Calculated properties

HfGeZr2S8 [P-42m], neutral S vacancy (4-fold site), 24-atom cell by HSE06@PBE -> calculated width of the largest electronic gap close to EF 1.998 eV, calculated energy of the lowest unoccupied state relative to the highest occupied state 1.998 eV